Simulation summary

Within PET-OMat-S (machine-learned potential), gallium substituting for aluminum (Ga_Al) (site 2 of 4) in InAl4PAs4 in Imm2, orthorhombic (1/20 substitution) is found to have a substitution energy of 0.30 eV.